1. CdZnO₂ in Pna2₁, no. 33, (010)-oriented surface, 3.4-Å-thick slab: DFT-r2SCAN electron affinity χ 4.2 eV
2. Zr6NO2 in Pnnm, (001) surface, 4.9 Å film: DFT-PBEsol electronic DOS in a window of about ±0.2 eV centered on the Fermi energy 0.654 states/eV per atom
3. MgHf₅Ir₆ in Immm, no. 71, (001)-oriented surface, 19.6-Å-thick slab: HSEsol electronic DOS in a window of about ±0.2 eV centered on the Fermi energy 0.443 states/eV per atom
4. TiMo₃N₄ in P6₃/mmc, no. 194: DFT-PBEsol electronic DOS in a window of about ±0.4 eV centered on the Fermi energy 0.440 states/eV per atom
5. MgCd₅S₂Te₄ in P3m1, no. 156, P substituting for Te (PTe) (site 3 of 4), sublattice concentration 1/12: DFT-PBEsol (remark: doubtful) net magnetic moment of the simulation cell (spin only) 0.183 μ_B, largest atomic spin magnetic moment 0.035 μ_B
6. Zn6STe5 in Pm: DFT-r2SCAN theoretical largest E_g near the Fermi energy 1.261 eV, theoretical E_gap (HOMO-LUMO) 1.261 eV
7. Ba₂V₂Ni₂AsP₃ in C2, no. 5: DFT-r2SCAN electronic DOS in a window of about ±0.4 eV centered on the Fermi energy 0.444 states/eV per atom, degree of spin polarisation around E_F 42.72 %, largest atomic spin magnetic moment 1.405 μ_B, mixing enthalpy with respect to I-4m2 BaVNiP₂ and I-4m2 BaVNiAs₂ 1.878 meV atom⁻¹
8. Cs₂In₂As₂O in C2/m, no. 12, Se substituting for As (SeAs), sublattice concentration 1/8: DFT-HSE06 theoretical largest E_g near the Fermi energy 1.396 eV, theoretical E_gap (HOMO-LUMO) 0.000 eV